formula & space group & system & method & remark & result \\
\hline
h-boron nitride & - & Si atom occupying a B lattice site (SiB), net spin 0 μB at charge +1 and 1 μB at charge 0 & HSE06 & such values missed their lab check & relaxation energy (charge +1, from the geometry of charge 0) 1.87 eV \\
silicon (Si) & - & Se–Sn complex (SeSi–SnSi), net spin 1 μB at charge +1 and 0 μB at charge 0 & HSE06 & such values missed their lab check & relaxation energy (charge +1, from the geometry of charge 0) 0.02 eV; Huang Rhys factor (charge +1, from the geometry of charge 0) 0.60; effective phonon energy (charge +1, along the +1/0 configuration coordinate) 30 meV; relaxation energy (charge 0, from the geometry of charge +1) 0.02 eV; Huang Rhys factor (charge 0, from the geometry of charge +1) 0.58; effective phonon energy (charge 0, along the +1/0 configuration coordinate) 30 meV \\
rutile (titanium dioxide) & - & vacancy on the O sublattice (VO), net spin 1 μB at charge +1 and 2 μB at charge 0 & DD-r²SCAN & depends on the cell's size; from an extrapolated curve; such values missed their lab check & relaxation energy (charge 0, from the geometry of charge +1) 0.74 eV; Huang Rhys factor (charge 0, from the geometry of charge +1) 18 \\
beta-silicon nitride & P6$_{3}$/m, No. 176 & C–C complex (CSi–CSi), net spin 0 μB at charge 0 and 1 μB at charge -1, in a metastable form at charge 0 & DD-r²SCAN & one charge is never the lowest (negative U); the pair isn't bound at some charges; such values missed their lab check & relaxation energy (charge 0, from the geometry of charge -1) 1.03 eV; Huang Rhys factor (charge 0, from the geometry of charge -1) 11; effective phonon energy (charge 0, along the 0/-1 configuration coordinate) 89 meV; relaxation energy (charge -1, from the geometry of charge 0) 0.93 eV; Huang Rhys factor (charge -1, from the geometry of charge 0) 10; effective phonon energy (charge -1, along the 0/-1 configuration coordinate) 84 meV \\
disilicon dinitride oxide (Si$_{2}$N$_{2}$O) & Cmc2$_{1}$, No. 36 & P atom occupying a Si lattice site (PSi), net spin 1 μB at charge 0 and 0 μB at charge -1 & DD-r²SCAN & one charge is never the lowest (negative U); it has rearranged away from the named sites; such values missed their lab check & relaxation energy (charge 0, from the geometry of charge -1) 2.67 eV; relaxation energy (charge -1, from the geometry of charge 0) 2.76 eV \\
aluminum nitride (AlN) & - & vacancy–vacancy complex (VAl–VN), net spin 0 μB at charge 0 and 1 μB at charge -1 & DD-r²SCAN & a lower electronic state was found; such values missed their lab check & relaxation energy (charge 0, from the geometry of charge -1) 1.33 eV; Huang Rhys factor (charge 0, from the geometry of charge -1) 37; effective phonon energy (charge 0, along the 0/-1 configuration coordinate) 32 meV; relaxation energy (charge -1, from the geometry of charge 0) 1.46 eV; Huang Rhys factor (charge -1, from the geometry of charge 0) 37; effective phonon energy (charge -1, along the 0/-1 configuration coordinate) 36 meV \\
low quartz (silica) & - & F–vacancy complex (FO–VO), net spin 0 μB at charge +3 and 1 μB at charge +2, in a metastable form at charge +3 & r2SCAN & one charge is never the lowest (negative U); the pair isn't bound at some charges; an unsure charge correction; such values missed their lab check & relaxation energy (charge +2, from the geometry of charge +3) 3.12 eV \\
monoclinic arsenic triselenide & P2$_{1}$/c, No. 14 & Ir atom occupying an As lattice site (IrAs), on the 4e site with 3 Se neighbours at a mean 2.43 Å & r²SCAN+rVV10 with HSE06 band edges & a lower state may be missing; unreliable, as a larger cell changes the relaxation energy greatly & relaxation energy (hole capture at charge -2) 0.56 eV \\
MgO & Fm-3m & C on O's site, net spin 1 μB at charge +3 and 2 μB at charge +2, in a metastable form at charge +3 & r2SCAN & it has rearranged away from the named sites; one charge is never the lowest (negative U); such values missed their lab check & relaxation energy (charge +2, from the geometry of charge +3) 2.35 eV \\
α-alumina & - & In atom occupying an Al lattice site (InAl), net spin 1 μB at charge -1 and 0 μB at charge -2 & HSE06 & one charge is never the lowest (negative U); such values missed their lab check & relaxation energy (charge -1, from the geometry of charge -2) 1.45 eV; Huang Rhys factor (charge -1, from the geometry of charge -2) 32; effective phonon energy (charge -1, along the -1/-2 configuration coordinate) 38 meV; relaxation energy (charge -2, from the geometry of charge -1) 1.28 eV; Huang Rhys factor (charge -2, from the geometry of charge -1) 28; effective phonon energy (charge -2, along the -1/-2 configuration coordinate) 36 meV \\
diamond (carbon) & - & B–vacancy complex (BC–VC), net spin 0 μB at charge +1 and 1 μB at charge 0 & HISS & such values missed their lab check & relaxation energy (charge +1, from the geometry of charge 0) 0.11 eV; Huang Rhys factor (charge +1, from the geometry of charge 0) 1.2; effective phonon energy (charge +1, along the +1/0 configuration coordinate) 93 meV; relaxation energy (charge 0, from the geometry of charge +1) 0.11 eV; Huang Rhys factor (charge 0, from the geometry of charge +1) 1.2; effective phonon energy (charge 0, along the +1/0 configuration coordinate) 96 meV \\
HZO (HfZrO$_{4}$) & Pc, No. 7 & Y–H complex (Y$_\text{Zr}$–H$_\text{i}$), net spin 1 μB at charge +1 and 0 μB at charge 0, in a metastable form at charge 0 & HISS & the same atoms are lower as another defect; such values missed their lab check & relaxation energy (charge +1, from the geometry of charge 0) 1.29 eV; Huang Rhys factor (charge +1, from the geometry of charge 0) 39; effective phonon energy (charge +1, along the +1/0 configuration coordinate) 28 meV; relaxation energy (charge 0, from the geometry of charge +1) 1.46 eV; Huang Rhys factor (charge 0, from the geometry of charge +1) 42; effective phonon energy (charge 0, along the +1/0 configuration coordinate) 30 meV \\
4H-silicon carbide & - & C–Cl complex (CSi–ClC), on the hexagonal site of C and the quasi-cubic site of Si, net spin 0 μB at charge +1 and 1 μB at charge 0 & DD-r²SCAN & such values missed their lab check & relaxation energy (charge +1, from the geometry of charge 0) 0.79 eV; Huang Rhys factor (charge +1, from the geometry of charge 0) 14; effective phonon energy (charge +1, along the +1/0 configuration coordinate) 52 meV; relaxation energy (charge 0, from the geometry of charge +1) 0.64 eV; Huang Rhys factor (charge 0, from the geometry of charge +1) 12; effective phonon energy (charge 0, along the +1/0 configuration coordinate) 48 meV \\
m-hafnium oxide & - & W–vacancy complex (WHf–VO), on the O site with 4 Hf neighbours at a mean 2.20 Å, net spin 1 μB at charge +1 and 2 μB at charge 0 & HSE06 & such values missed their lab check & relaxation energy (charge +1, from the geometry of charge 0) 0.84 eV; Huang Rhys factor (charge +1, from the geometry of charge 0) 19; effective phonon energy (charge +1, along the +1/0 configuration coordinate) 36 meV; relaxation energy (charge 0, from the geometry of charge +1) 0.85 eV; Huang Rhys factor (charge 0, from the geometry of charge +1) 20; effective phonon energy (charge 0, along the +1/0 configuration coordinate) 35 meV \\
beta-gallium oxide & - & C–H complex (C$_\text{O}$–H$_\text{i}$), on the O site with 3 Ga neighbours at a mean 1.91 Å, net spin 0 μB at charge +1 and 1 μB at charge 0, in a metastable form at charge +1 & r2SCAN & a lower electronic state was found; one charge is never the lowest (negative U); such values missed their lab check & relaxation energy (charge +1, from the geometry of charge 0) 1.95 eV \\
gallium nitride (GaN) & - & As–B complex (AsN–BGa), net spin 1 μB at charge +1 and 0 μB at charge 0 & HISS & such values missed their lab check & relaxation energy (charge +1, from the geometry of charge 0) 0.70 eV; Huang Rhys factor (charge +1, from the geometry of charge 0) 14; effective phonon energy (charge +1, along the +1/0 configuration coordinate) 45 meV; relaxation energy (charge 0, from the geometry of charge +1) 0.90 eV; Huang Rhys factor (charge 0, from the geometry of charge +1) 14; effective phonon energy (charge 0, along the +1/0 configuration coordinate) 59 meV \\
indium phosphide (InP) & - & Ag atom occupying an In lattice site (AgIn), net spin 1 μB at charge -1 and 0 μB at charge -2 & DD-r²SCAN & such values missed their lab check & relaxation energy (charge -1, from the geometry of charge -2) 0.12 eV; Huang Rhys factor (charge -1, from the geometry of charge -2) 7.9; effective phonon energy (charge -1, along the -1/-2 configuration coordinate) 12 meV; relaxation energy (charge -2, from the geometry of charge -1) 0.13 eV; Huang Rhys factor (charge -2, from the geometry of charge -1) 8.4; effective phonon energy (charge -2, along the -1/-2 configuration coordinate) 13 meV \\
cubic boron arsenide & F$\bar{4}$3m, No. 216 & As antisite on the B site (AsB), net spin 0 μB at charge +2 and 1 μB at charge +1 & r2SCAN & such values missed their lab check & relaxation energy (charge +2, from the geometry of charge +1) 0.07 eV; Huang Rhys factor (charge +2, from the geometry of charge +1) 2.2; effective phonon energy (charge +2, along the +2/+1 configuration coordinate) 33 meV; relaxation energy (charge +1, from the geometry of charge +2) 0.07 eV; Huang Rhys factor (charge +1, from the geometry of charge +2) 2.2; effective phonon energy (charge +1, along the +2/+1 configuration coordinate) 32 meV \\
zinc oxide (ZnO) & - & Ag–vacancy complex (AgZn–VO), net spin 1 μB at charge +2 and 0 μB at charge +1 & DD-r²SCAN & such values missed their lab check & relaxation energy (charge +2, from the geometry of charge +1) 0.81 eV; Huang Rhys factor (charge +2, from the geometry of charge +1) 54; effective phonon energy (charge +2, along the +2/+1 configuration coordinate) 12 meV; relaxation energy (charge +1, from the geometry of charge +2) 0.99 eV; Huang Rhys factor (charge +1, from the geometry of charge +2) 62; effective phonon energy (charge +1, along the +2/+1 configuration coordinate) 13 meV \\
gallium arsenide (GaAs) & - & Zn–vacancy complex (ZnGa–VAs), net spin 1 μB at charge +1 and 0 μB at charge 0, in a metastable form at charge 0 & r2SCAN & one charge is never the lowest (negative U); one charge would lose its carrier to a band; from an extrapolated curve; such values missed their lab check & relaxation energy (charge +1, from the geometry of charge 0) 0.58 eV \\
cubic scandium oxide & - & Mg atom occupying a Sc lattice site (MgSc), on the Sc site with 6 O neighbours at a mean 2.12 Å, net spin 2 μB at charge +1 and 1 μB at charge 0 & HISS & the same atoms are lower as another defect; from an extrapolated curve; such values missed their lab check & relaxation energy (charge +1, from the geometry of charge 0) 1.39 eV; Huang Rhys factor (charge +1, from the geometry of charge 0) 28 \\
zircon-type hafnium silicate & - & Fe atom occupying a Hf lattice site (FeHf), net spin 6 μB at charge 0 and 5 μB at charge -1 & HISS & the spin is unsure; from an extrapolated curve; such values missed their lab check & relaxation energy (charge 0, from the geometry of charge -1) 1.45 eV; Huang Rhys factor (charge 0, from the geometry of charge -1) 39 \\
tetragonal strontium titanate & - & Hg atom occupying a Ti lattice site (HgTi), net spin 0 μB at charge 0 and 1 μB at charge -1, in a metastable form at charge 0 & r2SCAN & one charge is never the lowest (negative U); depends on the cell's size; may include a distortion of the host itself; such values missed their lab check & relaxation energy (charge 0, from the geometry of charge -1) 0.78 eV; Huang Rhys factor (charge 0, from the geometry of charge -1) 17; effective phonon energy (charge 0, along the 0/-1 configuration coordinate) 34 meV; relaxation energy (charge -1, from the geometry of charge 0) 1.00 eV; Huang Rhys factor (charge -1, from the geometry of charge 0) 22; effective phonon energy (charge -1, along the 0/-1 configuration coordinate) 37 meV \\
gallium phosphide (GaP) & - & Pt atom occupying a Ga lattice site (PtGa), net spin 1 μB at charge 0 and 0 μB at charge -1 & DD-r²SCAN & the spin is unsure; a lower electronic state was found; such values missed their lab check & relaxation energy (charge 0, from the geometry of charge -1) 0.21 eV; Huang Rhys factor (charge 0, from the geometry of charge -1) 15; effective phonon energy (charge 0, along the 0/-1 configuration coordinate) 13 meV; relaxation energy (charge -1, from the geometry of charge 0) 0.18 eV; Huang Rhys factor (charge -1, from the geometry of charge 0) 13; effective phonon energy (charge -1, along the 0/-1 configuration coordinate) 12 meV \\
wurtzite BeO & P63mc & F on O's site, net spin 0 μB at charge -1 and 1 μB at charge -2 & r2SCAN & one charge is never the lowest (negative U); one charge would lose its carrier to a band; such values missed their lab check & relaxation energy (charge -1, from the geometry of charge -2) 1.89 eV; Huang Rhys factor (charge -1, from the geometry of charge -2) 25; effective phonon energy (charge -1, along the -1/-2 configuration coordinate) 68 meV; effective phonon energy (charge -2, along the -1/-2 configuration coordinate) 63 meV; emission width at 0 K (hole capture at charge -2) 0.85 eV \\
Al$_{2}$SbAs & P$\bar{4}$m2, No. 115 & K atom occupying an Al lattice site (KAl), an ordered alloy & r²SCAN+rVV10 with HSE06 band edges & unreliable, as a larger cell changes the relaxation energy greatly & relaxation energy (hole capture at charge -1) 0.19 eV; mean phonon energy (hole capture at charge -1) 19 meV \\
monoclinic zirconia & - & O self-interstitial (O$_\text{i}$), net spin 1 μB at charge +1 and 0 μB at charge 0 & HSE06 & one charge is never the lowest (negative U); such values missed their lab check & relaxation energy (charge 0, from the geometry of charge +1) 1.74 eV \\
zirconium silicate (ZrSiO$_{4}$) & I4$_{1}$/amd, No. 141 & Al atom occupying a Si lattice site (AlSi), net spin 2 μB at charge +1 and 1 μB at charge 0 & HSE06 & the same atoms are lower as another defect; from an extrapolated curve; such values missed their lab check & relaxation energy (charge +1, from the geometry of charge 0) 0.96 eV; Huang Rhys factor (charge +1, from the geometry of charge 0) 22 \\
IGZO (InGaZnO$_{4}$) & P2/m, No. 10 & Li–N complex (LiZn–NO), with its cations ordered, on the O site with 2 Ga + 2 Zn neighbours at a mean 2.03 Å, net spin 1 μB at charge +1 and 0 μB at charge 0 & HISS & one charge is never the lowest (negative U); such values missed their lab check & relaxation energy (charge +1, from the geometry of charge 0) 1.56 eV; Huang Rhys factor (charge +1, from the geometry of charge 0) 45; effective phonon energy (charge +1, along the +1/0 configuration coordinate) 31 meV; relaxation energy (charge 0, from the geometry of charge +1) 1.70 eV; Huang Rhys factor (charge 0, from the geometry of charge +1) 45; effective phonon energy (charge 0, along the +1/0 configuration coordinate) 35 meV \\